Au4AgSn3 (Pmm2), +2% uniaxial strain along [001] by DFT-r2SCAN => V/N 22.3 Å^3/atom
AsBrCa3Cl2 (P4/mmm), at the lattice parameters of Ca3SbBrCl2 by DFT-PBEsol (remark: without LO-TO splitting) => ω_max(Γ) 203 cm⁻¹
In2BP3 (I-4m2), -3.6% biaxial strain in the (001) plane by DFT-PBEsol => lattice constant a 3.611 Å, unit-cell edge length c 17.65 Å, density ρ 4.811 g cm⁻³, average distance from each atom to its closest neighbor 2.269 Å, minimum distance from B to its nearest neighbors 2.082 Å, longest B–X distance (X = first-shell neighbor) 2.082 Å
Br2ClIn2Na (I4/mmm) by DFT-PBEsol => calculated minimum direct energy gap 1.362 eV
Cs4Ba3SrBi4 intermetallic (I-42m) by DFT-r2SCAN (remark: doubtful) => directionally averaged hole effective mass (harmonic mean) 0.966 m_0
ordered Mg0.25Zn0.75Se (P-43m) by DFT (LDA) => lowest optical-branch frequency at the BZ center (negative for an imaginary mode) 67.98 cm⁻¹, mean high-frequency relative permittivity 6.740, isotropically averaged refractive index n(λ → ∞) 2.596, refractive index difference n_e − n_o 0.000
strontium thorium copper sulfide Sr2ThCu2S5 (C2/m) by DFT-r2SCAN => CBM effective mass 0.61 m_0
Ga2In2SSe2Te (Pm) by HISS (remark: doubtful: it includes the strain energy of another functional's geometry) => E_mix (ref. In2Ga2SSe3 and In2Ga2STe3, both Pm) 7.341 meV atom⁻¹